PET-OMat-S (machine-learned potential) predicts that NbW3S5Te3 [Cm] (remark: doubtful: it includes the strain energy of another functional's geometry) has a ΔE_mix vs. Cm W4S5Te3 and Cm Nb4S5Te3 of -0.441 meV per atom.
PBEsol gives a neutral O interstitial in MnS [R-3m] (28-atom cell, Mn-rich) a defect formation energy of -0.87 eV.